First-principles data

Task: estimate the SG4 result for V2CoPd (space group P4/mmm).
Answer: D(E) averaged from about 0.4 eV below to about 0.4 eV above E$_{F}$ 1.101 states/eV per atom